Calculations on interstitial fluorine (Fᵢ) in zinc blende SiGe [F4̄3m, #216] (an ordered alloy, charge 0, spin 1/2, about Cs symmetry, nucleus: Si with 4 Ge at 2.40 to 2.41 Å, 5.99 Å from the atom with the most spin, mean of 6 alike) with PBEsol on HSE06 geometries (remark: this charge is never the stable one) yield a net spin within the atom's Voronoi cell of 0.009 electrons. Calculations on a silicon monovacancy adjacent to substitutional fluorine on the oxygen site (V_Si–F_O) in α-quartz SiO₂ (charge -2, spin 1/2, about C1 symmetry, nucleus: Si with 4 O at 1.58 to 1.66 Å, 3.54 Å from the atom with the most spin) with HSE06 (remark: HSE06, which gave the structure, may spread the hole too far) yield a net spin within the atom's Voronoi cell of 0.013 electrons, a s-projected spin magnetization within the atom's PAW sphere of 0.001 electrons, an integrated p spin density inside the atomic PAW sphere of 0.005 electrons and a d-projected spin magnetization within the atom's PAW sphere of 0.007 electrons. Calculations on interstitial carbon adjacent to germanium at a substitutional site (Cᵢ–Ge_Si) in diamond cubic Si (charge +1, spin 1/2, about Cs symmetry, nucleus: Si with 1 C at 1.85 Å and 3 Si at 2.34 to 2.45 Å, 1.85 Å from the atom with the most spin) with HSE06 (remark: sensitive to the k-mesh) yield a net spin within the atom's Voronoi cell of 0.012 electrons, a s-projected spin magnetization within the atom's PAW sphere of -0.004 electrons, an integrated p spin density inside the atomic PAW sphere of -0.009 electrons and a d-projected spin magnetization within the atom's PAW sphere of 0.011 electrons. With HSE06, we obtain for substitutional nitrogen on the oxygen site (N_O) in InGaZnO₄ [P2/m, #10] (Ga and Zn ordered in rows, charge 0, spin 1/2, on the O site with 2 Ga and 2 Zn at a mean 2.03 Å, about Cs symmetry, nucleus: Ga with 4 O at 1.87 to 2.20 Å and 1 N at 1.92 Å, 1.92 Å from the atom with the most spin, mean of 2 alike) a net spin within the atom's Voronoi cell of -0.007 electrons, a s-projected spin magnetization within the atom's PAW sphere of -0.007 electrons, an integrated p spin density inside the atomic PAW sphere of -0.009 electrons and a d-projected spin magnetization within the atom's PAW sphere of 0.004 electrons. Calculations on an oxygen monovacancy adjacent to substitutional titanium on the hafnium site (V_O–Ti_Hf) in monoclinic HfO₂ [P2₁/c, #14] (charge -1, spin 1/2, on the O site with 3 Hf at a mean 2.08 Å, about C1 symmetry, nucleus: Hf with 6 O at 2.03 to 2.27 Å, 3.31 Å from the atom with the most spin) with DD-PBE0 on HSE06 geometries yield a net spin within the atom's Voronoi cell of -0.043 electrons. Calculations on interstitial hydrogen (Hᵢ) in beta-Si₃N₄ (charge 0, spin 1/2, about C3h symmetry, nucleus: Si with 4 N at 1.73 to 1.74 Å, 2.68 Å from the atom with the most spin, mean of 3 alike) with DD-PBE0 on HSE06 geometries (remark: this charge is never the stable one) yield a net spin within the atom's Voronoi cell of -0.001 electrons. Calculations on interstitial hydrogen adjacent to a nitrogen monovacancy (Hᵢ–V_N) in sinoite (Si₂N₂O) (charge -1, spin 1/2, about C1 symmetry, nucleus: Si with 1 O at 1.63 Å and 3 N at 1.72 to 1.73 Å, 3.13 Å from the atom with the most spin) with PBEsol on HSE06 geometries (remark: this charge is never the stable one) yield a net spin within the atom's Voronoi cell of 0.016 electrons. Calculations on substitutional phosphorus on the oxygen site (P_O) in MgO [Fm3̄m, #225] (charge +2, spin 1/2, about C2 symmetry, nucleus: P with 1 O at 1.74 Å and 4 Mg at 2.24 to 2.41 Å, part of the defect and with the most spin) with DD-PBE0 on HSE06 geometries (remark: this charge is never the stable one) yield a net spin within the atom's Voronoi cell of 0.589 electrons. Calculations on substitutional carbon on the aluminum site (C_Al) in wurtzite AlN [P6₃mc, #186] (charge 0, spin 1/2, about Cs symmetry, nucleus: Al with 4 N at 1.87 to 2.00 Å, 3.08 Å from the atom with the most spin, mean of 2 alike) with r²SCAN on HSE06 geometries yield a net spin within the atom's Voronoi cell of 0.014 electrons. With PBEsol on HSE06 geometries, we obtain for substitutional tungsten on the silicon site (W_Si) in 4H-SiC (4H polytype, charge 0, spin 1, on the quasi-cubic site of Si, about C3v symmetry, nucleus: Si with 4 C at 1.87 to 1.91 Å, 3.03 Å from the atom with the most spin, mean of 3 alike) a net spin within the atom's Voronoi cell of 0.027 electrons. Calculations on substitutional carbon on the aluminum site (C_Al) in alpha-Al₂O₃ (charge 0, spin 1/2, about C3 symmetry, nucleus: Al with 6 O at 1.76 to 2.19 Å, 2.95 Å from the atom with the most spin, mean of 3 alike) with HSE06 yield a net spin within the atom's Voronoi cell of 0.003 electrons, a s-projected spin magnetization within the atom's PAW sphere of 0.001 electrons and an integrated p spin density inside the atomic PAW sphere of 0.001 electrons. Calculations on a vacancy of Ge in diamond-cubic Ge [Fd-3m] (at the measured lattice, charge -3, spin 1/2, about C1 symmetry, nucleus: Ge with 4 Ge at 2.45 to 2.48 Å, 7.53 Å from the atom with the most spin) with PBEsol on HSE06 geometries (remark: probably depends on the cell's size; sensitive to the k-mesh) yield a net spin within the atom's Voronoi cell of 0.026 electrons.